{"compound": "hexagonal Zr2TiN", "space_group": "P63/mmc", "system": "(11-20) face, t_film = 4.8 Å", "method": "HSE06 hybrid DFT", "work function [eV]": 3.1}
{"compound": "orthorhombic LaYCo2", "space_group": "Amm2", "system": "(010) face, t_film = 4.0 Å", "method": "WC", "remark": "doubtful", "work function [eV]": 2.0}